{"formula": "glassy (In0.59Ga0.22Al0.19)2O3", "xc": "r2SCAN+rVV10", "remark": "a learned potential made the glass", "density [g/cm³]": 5.88}
{"formula": "glassy Hf-La-Al-O (cation ratio Hf:La:Al = 59:24:17)", "xc": "r2SCAN meta-GGA", "remark": "a learned potential made the glass", "static dielectric constant": 19.200}